First-principles data

Si vacancy near the SiO2/Si0.75Ge0.25(001) interface (Si0.75Ge0.25 strained to Si), Si0.75Ge0.25 side of interface 1, d = 7.8 Å, NN = 1 Ge + 3 Si / HISS (remark: one site in one model; the same calculation in HSE06 missed its lab check) / +1/0 trap level above the Si0.75Ge0.25 valence band edge 0.07 eV / 0/-1 trap level above the Si0.75Ge0.25 valence band edge 0.60 eV / -1/-2 trap level above the Si0.75Ge0.25 valence band edge 1.02 eV
interstitial H near the interface of HfO2/SiO2 on Si0.75Ge0.25(001) strained to Si, 1.3 Å into the amorphous SiO2 from interface 1, the upper (001) face of Si0.75Ge0.25 against SiO2, bonded to 1 Si at charge +1, bonded to 1 Si at charge -1 / TASK (remark: one site in one model; one charge is only metastable; its rebonding leaves an atom further out short of a bond; not converged with the cell's size; the same calculation in HSE06 missed its lab check) / +1/-1 trap level above the Si0.75Ge0.25 valence band edge -0.11 eV
B on Si's site with added H near the interface of pseudomorphic Si0.75Ge0.25 on Si(001), located in Si0.75Ge0.25, interface 1 at a distance of 3.4 Å / r2SCAN meta-GGA (remark: one site in one model; one charge is only metastable; the passivant doesn't stay bonded at the defect; the same calculation in HSE06 missed its lab check) / 0/-2 trap level above the Si0.75Ge0.25 valence band edge 0.76 eV